Computed values

r2SCAN run on La2AlBr3 [P-3m1, No. 164] finished: ρλ product = 37.7 10⁻¹⁶ Ω m², ρ × λ (best axis) = 25.2 10⁻¹⁶ Ω m², degree of current spin polarization (negative when minority-spin dominated) = 14 %
r2SCAN run on Rh4Pd4Ge [I4/mmm, No. 139] finished: ρλ product = 8.2 10⁻¹⁶ Ω m², ρ × λ (best axis) = 6.6 10⁻¹⁶ Ω m², (ρλ)_max (worst axis) = 9.4 10⁻¹⁶ Ω m², degree of current spin polarization (negative when minority-spin dominated) = 0.00 %
r2SCAN run on K4AuO [Cmcm, No. 63] finished: ρλ product = 81.2 10⁻¹⁶ Ω m², ρ × λ (best axis) = 45.3 10⁻¹⁶ Ω m², (ρλ)_max (worst axis) = 311.6 10⁻¹⁶ Ω m², degree of current spin polarization (negative when minority-spin dominated) = 0.00 %
r2SCAN run on Sr4TiTa3O12 [P4/mmm, No. 123] finished: ρλ product = 17.9 10⁻¹⁶ Ω m², ρ × λ (best axis) = 16.6 10⁻¹⁶ Ω m², (ρλ)_max (worst axis) = 21.2 10⁻¹⁶ Ω m², degree of current spin polarization (negative when minority-spin dominated) = 0.00 %
r2SCAN run on Ca5SnGeTe3 [Amm2] finished: ρλ product = 108.0 10⁻¹⁶ Ω m², ρ × λ (best axis) = 82.6 10⁻¹⁶ Ω m², (ρλ)_max (worst axis) = 160.1 10⁻¹⁶ Ω m², degree of current spin polarization (negative when minority-spin dominated) = 0.00 %
r²SCAN+D4 run on PtAu4H [R-3m, No. 166] finished: ρλ product = 10.2 10⁻¹⁶ Ω m², ρ × λ (best axis) = 7.6 10⁻¹⁶ Ω m², (ρλ)_max (worst axis) = 32.6 10⁻¹⁶ Ω m², degree of current spin polarization (negative when minority-spin dominated) = 0.00 %
r2SCAN run on YTe3 (yttrium tritelluride) [Cmcm, No. 63] finished: ρλ product = 21.1 10⁻¹⁶ Ω m², ρ × λ (best axis) = 13.8 10⁻¹⁶ Ω m², degree of current spin polarization (negative when minority-spin dominated) = 0.00 %
r2SCAN run on Ca2Lu3Zn2N5 [I4/mmm, No. 139] finished: ρλ product = 24.6 10⁻¹⁶ Ω m², ρ × λ (best axis) = 18.0 10⁻¹⁶ Ω m², (ρλ)_max (worst axis) = 95.1 10⁻¹⁶ Ω m², degree of current spin polarization (negative when minority-spin dominated) = 0.00 %
r2SCAN run on Sr3LaTi4N8 [P4mm, No. 99] finished: ρλ product = 32.2 10⁻¹⁶ Ω m², ρ × λ (best axis) = 30.1 10⁻¹⁶ Ω m², (ρλ)_max (worst axis) = 37.3 10⁻¹⁶ Ω m², degree of current spin polarization (negative when minority-spin dominated) = 0.00 %
r²SCAN+rVV10 run on Sr2LaY2Se4I2 [P3m1, No. 156] finished: ρλ product = 32.7 10⁻¹⁶ Ω m², ρ × λ (best axis) = 21.8 10⁻¹⁶ Ω m², degree of current spin polarization (negative when minority-spin dominated) = 0.00 %
r2SCAN run on In3SnO6 [Ia-3, No. 206] finished: ρλ product = 39.8 10⁻¹⁶ Ω m², ρ × λ (best axis) = 39.8 10⁻¹⁶ Ω m², (ρλ)_max (worst axis) = 39.8 10⁻¹⁶ Ω m², degree of current spin polarization (negative when minority-spin dominated) = 0.00 %
r2SCAN run on SnBi2Sb2 [P-3m1, No. 164] finished: ρλ product = 64.2 10⁻¹⁶ Ω m², ρ × λ (best axis) = 60.3 10⁻¹⁶ Ω m², (ρλ)_max (worst axis) = 73.8 10⁻¹⁶ Ω m², degree of current spin polarization (negative when minority-spin dominated) = 0.00 %
r2SCAN run on CaLuHf2N4 [Imma, No. 74] finished: ρλ product = 18.2 10⁻¹⁶ Ω m², ρ × λ (best axis) = 17.4 10⁻¹⁶ Ω m², (ρλ)_max (worst axis) = 19.8 10⁻¹⁶ Ω m², degree of current spin polarization (negative when minority-spin dominated) = 0.00 %
r2SCAN run on Ni2In3SnO8 [C2/m, No. 12] finished: ρλ product = 42.0 10⁻¹⁶ Ω m², ρ × λ (best axis) = 38.4 10⁻¹⁶ Ω m², (ρλ)_max (worst axis) = 47.6 10⁻¹⁶ Ω m², degree of current spin polarization (negative when minority-spin dominated) = 22 %
r2SCAN run on Sr3FeVReO9 [P4mm, No. 99] finished: ρλ product = 48.1 10⁻¹⁶ Ω m², ρ × λ (best axis) = 32.1 10⁻¹⁶ Ω m², degree of current spin polarization (negative when minority-spin dominated) = 0.00 %
PBEsol run on LiCu12Al16 [I-43m] finished: ρλ product = 14.1 10⁻¹⁶ Ω m², ρ × λ (best axis) = 14.1 10⁻¹⁶ Ω m², (ρλ)_max (worst axis) = 14.1 10⁻¹⁶ Ω m², degree of current spin polarization (negative when minority-spin dominated) = 0.00 %
r²SCAN+rVV10 run on Rb3AgAu3 [Cmcm] finished: ρλ product = 32.8 10⁻¹⁶ Ω m², ρ × λ (best axis) = 17.8 10⁻¹⁶ Ω m², (ρλ)_max (worst axis) = 76.0 10⁻¹⁶ Ω m², degree of current spin polarization (negative when minority-spin dominated) = 0.00 %
r2SCAN run on Hf5Al6C9 [R-3m] finished: ρλ product = 30.1 10⁻¹⁶ Ω m², ρ × λ (best axis) = 20.2 10⁻¹⁶ Ω m², degree of current spin polarization (negative when minority-spin dominated) = 0.00 %
r2SCAN run on Mg15Ti2O14NF4 [P-3m1] finished: ρλ product = 74.8 10⁻¹⁶ Ω m², ρ × λ (best axis) = 49.9 10⁻¹⁶ Ω m², degree of current spin polarization (negative when minority-spin dominated) = 0.00 %
PBEsol run on Ti5Pt3 [P6_3/mcm, No. 193] finished: ρλ product = 18.2 10⁻¹⁶ Ω m², ρ × λ (best axis) = 10.2 10⁻¹⁶ Ω m², (ρλ)_max (worst axis) = 29.7 10⁻¹⁶ Ω m², degree of current spin polarization (negative when minority-spin dominated) = 0.00 %
r2SCAN run on RbK4Ba [P-3m1, No. 164] finished: ρλ product = 27.0 10⁻¹⁶ Ω m², ρ × λ (best axis) = 25.4 10⁻¹⁶ Ω m², (ρλ)_max (worst axis) = 31.0 10⁻¹⁶ Ω m², degree of current spin polarization (negative when minority-spin dominated) = 0.00 %
r2SCAN run on ThCr2Si2-type LaNi2As2 finished: ρλ product = 13.9 10⁻¹⁶ Ω m², ρ × λ (best axis) = 12.2 10⁻¹⁶ Ω m², (ρλ)_max (worst axis) = 14.9 10⁻¹⁶ Ω m², degree of current spin polarization (negative when minority-spin dominated) = 0.00 %
r²SCAN+rVV10 run on PtTe6 [R-3, No. 148] finished: ρλ product = 14.4 10⁻¹⁶ Ω m², ρ × λ (best axis) = 14.0 10⁻¹⁶ Ω m², (ρλ)_max (worst axis) = 14.6 10⁻¹⁶ Ω m², degree of current spin polarization (negative when minority-spin dominated) = 0.00 %
r2SCAN run on TaVN [P4/nmm, No. 129] finished: ρλ product = 11.2 10⁻¹⁶ Ω m², ρ × λ (best axis) = 8.2 10⁻¹⁶ Ω m², (ρλ)_max (worst axis) = 39.1 10⁻¹⁶ Ω m², degree of current spin polarization (negative when minority-spin dominated) = 0.00 %